Q: What does B3LYP-D4/C-PCM give for the third transition state in the aqueous cleavage of the Si-N bond of Si(NH2)3-NHCH3 (a cluster model of SiCN) by F⁻ (3 further explicit waters, etchant at 1 mol/L, associative path; at this point: Si-N breaks)?
A: The interatomic distance r(Si-N) for the bond to the departing group is 3.074 Å and the unsigned wavenumber of the imaginary mode is 60 cm-1.

Q: What does r²SCAN give for an In atom (neighbours O at 2.04, 2.08, 2.09, 2.12 and 2.21 Å; nearest metal Zn at 2.92 Å; 3.35 Å from the defect) at interstitial H (charge 0; as H on metal; nearest metals Zn at 1.7 Å, Ga at 2.4 Å, Zn at 2.5 Å, Ga at 2.8 Å and In at 3.0 Å) in a-InGaZnO4 (cooling rate 270 K/ps) (remark: a learned potential made the glass; the structure isn't a minimum in HSE06; this form is never the stable one in HSE06)?
A: The atomic s spin population ρ_s in the PAW sphere is -0.002 electrons, the p contribution to the atom's net spin in its projector augmented-wave (PAW) sphere is -0.001 electrons and the atomic d spin population ρ_d within the PAW radius is 0.001 electrons.

Task: estimate the r²SCAN result for heavily tellurium-doped GaN (P63mc, 2.78% of the nitrogen replaced, 1.2×10²¹ dopant atoms/cm³) (neutral dopants arranged periodically, fixed undoped r2SCAN cell, without spin-orbit interaction) (remark: the same calculation in HSE06 missed its lab check).
Answer: optical band gap widening of the undoped host with the same number of electrons in the rigid-band model 1.526 eV, m*_e,opt of the undoped host in the RBA at matched carrier density 0.463 mₑ and unscreened Drude plasma frequency of the pure host with equivalent rigid-band electron doping 1.91 eV

Q: What does PBEsol on r2SCAN geometries give for an extra Cs atom in organosilicate glass (SiCOH) whose bridges are one-quarter CH2 (charge +1, Fermi level at the gap centre, ⟨lowest-energy site⟩ averaged over the simulation cells) (remark: not checked against measurements; the glass is a bond-switching model)?
A: The solution energy with respect to elemental bulk Cs is -1.59 eV and the solution energy relative to a free Cs atom is -2.37 eV.

Q: What does GGA-PBEsol give for Si-doped tetragonal Hf0.5Zr0.5O2 (P42/nmc) with 9.38% of the cation sites substituted (fully relaxed, single Zr15Hf14Si3O64 SQS) (remark: not checked against measurements; the tetragonal cell is distorted, and is tetragonal only on average)?
A: The min(a_pc, b_pc, c_pc) is 5.023 Å, the b_pc (a_pc ≤ b_pc ≤ c_pc) is 5.026 Å and the largest pseudocubic lattice parameter is 5.221 Å.

Q: What does HSE give for O-vacancy defect near the interface of an amorphous SiO2 film on amorphous InGaZnO4 (interface 1, depth 4.2 Å into a-InGaZnO4, CN(Ga) = 1, CN(In) = 2, Fermi energy at the a-InGaZnO4 VBM, molecular O2 as reference) (remark: one site in one model; not checked against measurements)?
A: The formation energy (q = +1) is 1.05 eV.

Task: estimate the GGA-PBEsol result for the band of the bend of OH bonded to two Hf (the higher in wavenumber of 2 such; 2 modes per cell) at the reacting site before the step O-H* + MoO2Cl2 → O-MoO2Cl* + HCl on hydroxylated m-HfO2(-111) (2.3 terminal OH and 2.3 μ-OH per nm²) (simulation cell of 1.3 nm²) (remark: such values missed their lab check in r2SCAN+rVV10).
Answer: mean harmonic wavenumber weighted by IR intensity 1139 cm-1

Q: What does PBE0-D3(BJ)/SMD//B3LYP-D4 give for the aqueous cleavage of the Si-N bond of SiCl(OH)2-NHSiH3 (a cluster model of nitride with leftover Cl) by acid hydrolysis with H3O⁺ (3 further explicit waters, etchant at 1 mol/L, associative path) (remark: this method missed its lab check)?
A: The Gibbs energy change ΔG for forming the prereaction complex from the separated reactants at 25 °C is 27.6 kJ/mol, the activation free energy from the separated reactants to the first transition state (Si–O bond formation) at 25 °C is 57.7 kJ/mol, the Gibbs free energy of the first intermediate (adduct) relative to the separated reactants at 25 °C is 34.9 kJ/mol, the Gibbs energy ΔG of transition state 2 (transfer of hydrogen) relative to the infinitely separated reactants at 25 °C is 36.6 kJ/mol, the free energy of intermediate 2 (an adduct) with respect to the isolated reactants at 25 °C is 10.1 kJ/mol and the relative Gibbs energy of TS3 (Si-N scission, 25 °C, separated reactants = 0) is 41.2 kJ/mol.

Q: What does r²SCAN give for S replacing Al at the coincidence interface of Al3Sc(111) with O-terminated α-quartz SiO2(0001) (most open Al site, solute density 1/0.87 nm⁻², coincidence cell 3:4, twist 30°, ε(SiO2) = 1.7%, 1.7%) (remark: not checked against measurements; an idealized interface, with no sites tried inside the SiO2; the partner has distorted; a lower structure may exist; the solute relaxes over 1 Å off that site)?
A: The bulk-to-segregation-site energy difference for the solute, substitutional in bulk Al3Sc as reference (negative = exothermic segregation) is -2.29 eV.

Q: What does r²SCAN give for an O atom (bonded to 3 In and 1 Zn; 3.46 Å from the defect) at an O vacancy (charge 0; the missing O was bonded to 3 In; nearest metals In at 1.6 Å, In at 2.0 Å, In at 2.2 Å, Ga at 3.0 Å and Zn at 3.2 Å) in amorphous mixed oxide of indium, gallium and zinc in the atomic proportions 4:2:3 (remark: not checked against measurements; a learned potential made the glass; with the core hole its sign may differ)?
A: The ΔE_B(O 1s, initial state) with respect to the pristine-film O average is -0.01 eV and the O 1s binding energy shift without final-state effects, relative to the same atom in the absence of the defect is 0.15 eV.

Q: What does HSE06-D3//r2SCAN+rVV10 give for ZnEt2 adsorbed on bare Ge(100), with buckled dimers (p(2×2)) (molecularly adsorbed at 0.78 per nm²) (remark: the same calculation in r2SCAN+rVV10 missed its lab check; at best metastable, as a reacted form is lower in r2SCAN+rVV10)?
A: The adsorption energy (negative if bound) is -1.12 eV.

Task: estimate the r2SCAN-D4//ωB97X-D3(BJ) result for the gas-phase dissociative electron attachment e⁻ + HNO → NH + O⁻ (remark: not checked against measurements).
Answer: 0 K thermochemical limit for the reaction 3.43 eV